DFT results

At the HSE06 hybrid DFT level, the (112) surface of Sr2Cu3O4Br2 (space group I4/mmm) (ending in Cu2O2 over Sr, from the bulk band edges) shows an electron affinity of 2.59 eV.
At the HSE06 hybrid DFT level, the lanthanum-scandium pair (La_{Hf}–Sc_{Hf}) in monoclinic hafnium dioxide (remark: the host may rearrange around La_Hf–Sc_Hf(+1); a lower state of La_Hf–Sc_Hf(+1) may be missing) shows a net spin moment (charge +1) of 1 μB.